Computed values

OFR2 predicts that the (001) surface of NiZnAs (space group P4/nmm) (5.5 Å film) has a density of states within about 0.2 eV of the Fermi energy of 0.806 states/eV per atom.

DFT (r2SCAN) gives the (11-20) surface of KOsF6 (space group R-3) (7.5 Å film) a CBM depth below vacuum of 5.9 eV.

MS0 gives S replacing P (S_{P}) (site 5 of 5) in Al₂In₄P₅Sb (space group P1, triclinic) (sublattice concentration 1/10) a calculated widest gap in the density of states around E_F of 0.864 eV and a calculated occupied-unoccupied gap of 0.000 eV.

DFT (r2SCAN) predicts that the (010) surface of NbZr₅C₆ (space group C2/m, monoclinic) (9.8-Å-thick slab) has a surface energy per unit area of 3.3 J m⁻².

hybrid DFT (HSE06) gives the (10-10) surface of Hf₂Te₃ (space group R-3, rhombohedral) (7.9-Å-thick slab) an E_vac − E_F of 4.4 eV.

DFT (LDA) gives the (010) surface of Bi₂AgS₃Cl (space group P2₁/m, monoclinic) (9.9-Å-thick slab) a CBM depth below vacuum of 4.2 eV.

r²SCAN+rVV10 predicts that neutral antisite Ge on the Co sublattice (Ge_{Co}) in Co₂La₅Ge (space group Fmmm, orthorhombic) (32-atom supercell) has a density of states within about 0.4 eV of the Fermi energy of 0.835 states/eV per atom.

PET-MAD-S 1.6 (machine-learned potential) gives GaPt₂Zr₂ (space group C2/c, monoclinic) a formation energy from the elements of -1.0 eV per atom.